DFT results

Q: What does transition-state theory on r2SCAN+rVV10 give for the reaction Me* → CH2* + H* (ligand's decomposition on a metal; following CH4 → Me* + H) on bare Ta(110) (1.23 nm² cell)?
A: The log10 k (k in s⁻¹) at 100 °C is 10.1, the log10 k (k in s⁻¹) at 200 °C is 10.6, the log10 k (k in s⁻¹) at 300 °C is 10.9 and the log10 k (k in s⁻¹) at 400 °C is 11.2.

Q: What does HSE06 + transition-state theory with a kT/h prefactor give for a Ge dangling bond back-bonded to three Si atoms near the SiO₂/relaxed Si₀.₇₅Ge₀.₂₅(001) interface (0.5 Å into the Si0.75Ge0.25 from interface 2, total charge 0, reaction: Ge• + HCl → Ge-Cl + H) (remark: one path at one site in one model; the released atom ends up bonded, not free; not checked against measurements)?
A: The log10(kf/s⁻¹) with zero-point energy correction at 125 °C is 1.3, the log10(kf/s⁻¹) with zero-point energy correction at 400 °C is 6.3, the log10(k_rev/s⁻¹) with zero-point energy correction at 125 °C is 2.0 and the log10(k_rev/s⁻¹) with zero-point energy correction at 400 °C is 6.7.

Task: estimate the PBE0-D3(BJ)/SMD//B3LYP-D4 result for aqueous H₂O₂ + NH₃ oxidation of the Si–H bond of SiF₃-H (3 further explicit waters, etchant at 1 mol/L, its parts already together, multistep oxidation) (remark: this method missed its lab check).
Answer: G_rel of the 1st intermediate (adduct, T = 25 °C, referenced to separated reactants) -15.5 kJ/mol, ΔG_TS2 relative to the free reactants (Si-O bond forming, T = 25 °C) 1.0 kJ/mol, Gibbs energy ΔG of the 2nd intermediate (addition complex) relative to the infinitely separated reactants at 25 °C -3.0 kJ/mol, Gibbs energy of the third transition state relative to the separated reactants (H-O forms, Si-H breaks, O-O breaks and H transfer, 25 °C) 42.3 kJ/mol and Gibbs energy ΔG of the post-reactive complex relative to the reactants at infinite separation (25 °C) -476.8 kJ/mol

Task: estimate the HSE06 on r2SCAN geometries result for an O atom (neighbours In at 2.05 Å (which has 3 O), In at 2.06 Å (5 O), In at 2.09 Å (4 O); 4.13 Å from the defect) at an O vacancy (charge +1; the missing O was bonded to 2 In and 1 Zn; nearest metals In at 2.1 Å, Zn at 2.4 Å, Zn at 2.8 Å, Zn at 3.7 Å and Ga at 4.0 Å) in low-density a-InGaZnO₄ model with ρ = 4.75 g·cm⁻³ (remark: a learned potential made the glass; this form is never the stable one in HSE06).
Answer: site-projected s spin magnetisation (PAW sphere) 0.007 electrons and p-projected spin density integrated over the atomic PAW sphere 0.057 electrons

Task: estimate the r2SCAN+rVV10 result for H-passivated 4H-SiC(0001̄), one H per surface C, after H→F exchange of 9.2 atoms per nm² (0.98 nm² cell) (remark: a rebuilt layer, which a real surface needn't reach; on the hexagonally stacked one of this polytype's two terraces; this coverage is unstable against its neighbours, or a lower structure was missed).
Answer: mean Bader charge before modification of surface Si bonded to 1 F of the added atoms 2.91 e, q_Si from Bader analysis, averaged over surface Si with 1 bonded added F, after modification 3.03 e, initial mean bond distance to back-bonded C neighbours, intact bonds, for surface Si that takes up 1 added F 1.873 Å and post-modification average Si–C back-bond distance (unbroken bonds) at surface Si sites with 1 added F 1.876 Å

Task: estimate the r2SCAN+rVV10 result for an MFM capacitor at V = 0 (film: Pca21 Hf₀.₅Zr₀.₅O₂ (001), both electrodes: Mo (110)) (8 cation planes thick, ordered alloy, bcc Mo strained to fit the film, abrupt single-domain model, polarization counted from cubic fluorite, with Ru in place of the metal of the electrode's first plane at its top interface, polarized away from the top interface, at the interface that the polarization points toward) (remark: not checked against measurements; the film reconstructed here).
Answer: interfacial O–Mo contact density (O in the film, Mo in the electrode) 11.4 per nm², min. contact length (film O to electrode Mo) 2.10 Å, average length of interfacial contacts between O atoms of the film and Mo atoms of the electrode 2.17 Å, interfacial Hf–Mo contact density (Hf in the film, Mo in the electrode) 13.9 per nm², min. contact length (film Hf to electrode Mo) 2.79 Å and average length of interfacial contacts between Hf atoms of the film and Mo atoms of the electrode 3.29 Å

Task: estimate the HSE06 on r2SCAN geometries result for a Ga atom (bonded to 4 O at 1.82 to 1.89 Å) in amorphous In-Ga-Zn oxide (In:Ga:Zn = 1:3:6) (defect-free, quenched sample 8) (remark: such values missed their lab check; a learned potential made the glass).
Answer: nuclear quadrupole coupling constant C_Q of ⁷¹Ga -9.8 MHz

Q: What does r²SCAN give for an In atom (bonded to 6 O; 3.79 Å from the defect) at interstitial H (charge +1; as a hydroxyl; nearest metals In at 2.4 Å, In at 2.4 Å, In at 2.8 Å, In at 2.9 Å and In at 2.9 Å) in amorphous In-Ga-O with In:Ga = 3:1 (remark: not checked against measurements; a learned potential made the glass; without the cell's charged background, about 0.2 eV higher per unit of positive charge; with the core hole its sign may differ)?
A: The initial-state In 1s binding energy relative to the average for indium in the defect-free film is -0.07 eV and the initial-state In 1s core-level binding energy shift relative to the same atom in the defect-free structure is 0.15 eV.

Task: estimate the ωB97X-D3(BJ) result for an intermediate of the gas-phase ligand exchange Co(acac)2 + SiH2I2 → Co(acac)I + SiH2IOC(CH3)(CHC(CH3)(O)) (quartet, with both the old and the new bonds; acac: acetylacetonate).
Answer: ΔS(298 K, 1 bar) relative to separated reactants -172.0 J/(mol K), net Hirshfeld charge on the first reactant moiety 0.11 e and net spin population on the first reactant fragment 2.93

Task: estimate the ωB97M-V/C-PCM//B3LYP-D4 result for the Sn–O bond-breaking reaction in the etching of SnO₂ by aqueous HF₂⁻ with NH₄⁺, modeled by the Sn(OH)₃-OSn(OH)₃ cluster (3 further explicit waters, etchant at 1 mol/L, its parts already together, a path on which the metal first binds the new group) (remark: this method missed its lab check; includes the metal's uptake of water; the metal may hold too few waters; forms with a further bridge, which can be much lower, were left out).
Answer: Gibbs energy ΔG of the post-reactive complex relative to the reactants at infinite separation (25 °C) -134.5 kJ/mol

Q: What does RPBE//r2SCAN+rVV10 give for the removal of one surface atom as SiBr2(g) on originally adsorbate-free Si(100) with buckled dimer rows in p(2×2) order, with 5.1 HBr nm⁻² added by adsorption (1.18 nm² cell) (remark: not checked against measurements; a rebuilt layer, which a real surface needn't reach; an upper bound)?
A: The E_removal (easiest site found, any ligands from the surface) is 0.93 eV.

Task: estimate the rev-vdW-DF2 result for an ordered monolayer of the amine C12H27N (R-NH2 → RNH2*, R = dodecyl) on bare rutile GeO2(110) (2.8 molecules per nm², 1 per cell) (remark: sensitive to the slab's thickness).
Answer: tail gauche bond count 0 per cell, mean number of adsorbate–substrate bonds 1 per molecule and length of the bond between the molecule's nitrogen atom and the surface germanium atom 2.10 Å

Task: estimate the HSE result for the Sc–vacancy complex (Sc(Al)–V(N)) in AlN (charge +2, spin 1/2, about Cs symmetry, nucleus: Sc with 3 N at 2.01 to 2.06 Å, part of the defect and with the most spin) (remark: transition-metal guests' couplings missed their lab check).
Answer: isotropic ⁴⁵Sc hyperfine coupling constant A_iso 191 MHz and axial anisotropic part b of the scandium-45 hyperfine tensor (A∥ = a + 2b) 24.9 MHz

Q: What does HSE give for interstitial C in α-TeO2 (P41212) (remark: a lower state may be missing; the host's gap may be too narrow; this method missed its lab check)?
A: The (2+/1+) double donor level above the valence band is 2.92 eV and the (2+/1+) double donor level below the conduction band is 1.28 eV.

Q: What does harmonic transition-state theory on optB88-vdW//rev-vdW-DF2 give for SiHCl₃(ads) → SiHCl₂(ads) + Cl(ads) on Si-terminated tetragonal MoSi₂(112), C₆H₆-precovered at 1.8 nm⁻² (1.65 nm² cell) (remark: the same calculation in rev-vdW-DF2 missed its lab check on clean surfaces' barriers; an adsorbed state may be short-lived; a lower path may have been missed; the saddle is mainly another motion than the bond's breaking)?
A: The log10(k_rev/s⁻¹) at 300 °C, per site at unit coverages is 0.4.

Q: What does HSE06 ΔSCF on r2SCAN geometries give for Br substituting for O in monoclinic HfO₂ (P2₁/c) (charge -1, on the O site with 3 Hf at 2.04 to 2.14 Å, atom: Hf with 6 O at 2.12 to 2.32 Å and 1 Br at 2.49 Å, 2.5 Å from the defect) (remark: such values missed their lab check, which had only other elements; the frozen core may make Hf's shifts 10 to 20% too large)?
A: The ΔEB(Hf 4f) relative to the perfect crystal is -2.47 eV.